Computed values

Q: What does DFT-r2SCAN give for Mo-for-Co substitution at the Σ11 (113)[1-10] symmetric tilt grain boundary in cubic fluorite-type CoSi2 (one Co atom replaced by solute per 0.94 nm² of GB, 1.0 Å from the boundary plane) (remark: not checked against measurements; the solute relaxes over 1 Å off that site)?
A: The bulk-to-segregation-site energy difference for the solute, substitutional in bulk CoSi2 as reference (negative = exothermic segregation) is -1.62 eV.